First-principles data

CaGeN in P4/nmm by r²SCAN → 11 component of the elastic stiffness tensor in Voigt notation 132 GPa, 12 component of the elastic stiffness tensor in Voigt notation 61.2 GPa, 13 component of the elastic stiffness tensor in Voigt notation 37.5 GPa, 33 component of the elastic stiffness tensor in Voigt notation 293 GPa, 44 component of the elastic stiffness tensor in Voigt notation 51.6 GPa, 66 component of the elastic stiffness tensor in Voigt notation 57.7 GPa
C12H14I2N2Zn in C2/c, #15 by r2SCAN+rVV10 → average N Bader charge -1.21 e, average H Bader charge 0.16 e, average Zn Bader charge 1.00 e, average C Bader charge 0.02 e, average I Bader charge -0.56 e
Nb6MoRu3 in P21/m by r²SCAN → DOS at the Fermi level 0.39 per eV per atom
Ho2OSeF2 in P6_3/m, #176 by r2SCAN shifted to the HSE06 gap → n_o(589 nm) 2.14, index of refraction along c at a wavelength of 589 nm 2.27
Au3ScO6 in P-1 by r²SCAN → density of states effective mass for electrons 6.0 m_0, effective DOS N_c (T = 300 K) 3.6e+20 per cm³, energy difference between the first and second conduction bands 0.18 eV, effective mass of holes 2.1 m_0, valence band DOS mass 2.2 m_0, effective density of states at the valence band edge at 300 K 8.1e+19 per cm³
HgFrF3 in Pm-3m, #221 by r²SCAN → ΔH_f -2.17 eV/atom
cesium tetramolybdate in P-1, #2 by r²SCAN → energy above the convex hull 3 meV/atom, cohesive energy per atom 5.39 eV/atom, theoretical density 4.37 g/cm³
4H-CrBaO3 in P6_3/mmc, #194 by r2SCAN+U → DOS at the Fermi level 0.60 per eV per atom